{"formula": "tetragonal LiScHfZrO6", "sg": "#82", "xc": "RPBE", "E_form [eV/atom]": -2.96}
{"formula": "monoclinic TaNb2N3", "sg": "#8", "xc": "PET-MAD-S 1.6 (machine-learned potential)", "E_form [eV/atom]": -1.37}
{"formula": "rhombohedral Mg2Cu3O5", "sg": "#160", "xc": "DFT (PBEsol)", "E_form [eV/atom]": -1.34}
{"formula": "tetragonal RbWAs2F", "sg": "#123", "xc": "optB86b-vdW", "E_form [eV/atom]": -0.51}
{"formula": "trigonal YGdO3", "sg": "#156", "xc": "MACE-MPA-0 (machine-learned potential)", "E_form [eV/atom]": -3.62}
{"formula": "tetragonal Cu4Co3Ni", "sg": "#123", "xc": "MACE-MPA-0 (machine-learned potential)", "E_form [eV/atom]": 0.15}
{"formula": "WVN2", "sg": "P3m1", "xc": "DFT (PBE)", "E_form [eV/atom]": -0.48}
{"formula": "trigonal Zr2NbN3", "sg": "#164", "xc": "DFT (PBEsol)", "E_form [eV/atom]": -1.71}